- YbMg2Sb2 (space group P-3m1): LDA (VWN) DOS within ~0.2 eV of E_F 1.948 states/eV per atom
- AsIn₅Sb₄ (space group I4̄m2, no. 119): r²SCAN0 calculated bandgap 0.69 eV
- AgScSe₂ (space group R3m, no. 160): B3LYP calculated bandgap 2.17 eV
- D019 Co₃W (space group P6₃/mmc, no. 194), +3% (101̄0) biaxial strain, out-of-plane dimension fixed: DFT-r2SCAN (remark: without LO-TO splitting) highest optical phonon frequency at Γ 284 1/cm
- Hf₃P₄Ti (space group P3m1, no. 156), at 2.5 GPa: r²SCAN+SOC DOS within ~0.2 eV of E_F 0.275 states/eV per atom
- W2STeSe2 (space group Cm): r²SCAN+rVV10 average distance from Te to its 3 nearest neighbors 2.709 Å, average distance from Se to its 3 nearest neighbors 2.530 Å
- KCs2P (space group Fm-3m): DFT-r2SCAN (remark: without LO-TO splitting) highest optical phonon frequency at Γ 121 1/cm
- SbTiZr (space group I4/mmm, no. 139): PET-OMat-S (machine-learned potential) volume 21.3 Å^3/atom